First-principles data

According to r2SCAN+rVV10 shifted to the HSE06 gap, KHgAsCl₆ (No. 149) has an onset of direct absorption at 1 per μm of 4.09 eV, a calculated onset above band gap of 0.38 eV, an onset of direct absorption at 10 per μm of 4.59 eV, a direct absorption at 589 nm of 0.00 per μm and an efficiency of an ideal solar cell 0.5 μm thick by direct absorption of 0.0 %.